Computed values

r2SCAN+rVV10 with HSE06 band edges predicts that the LiF (100)/LiCoO2 (10-14) heterointerface has a valence offset (film less substrate) of -3.79 eV and a conduction offset (film less substrate) of 3.81 eV. In the lab, the interface of LiF with LiCoO2 shows a valence band offset of 4.5 eV (in size, film, LiF thermally evaporated on LiCoO2, XPS core levels).

r2SCAN+rVV10 with HSE06 band edges predicts that orthorhombic ScAlN<sub>2</sub>(010) [wurtzite (10-10)] covered by cubic BP(100) has a valence offset (film less substrate) of 2.31 eV and a conduction offset (film less substrate) of 0.0455 eV.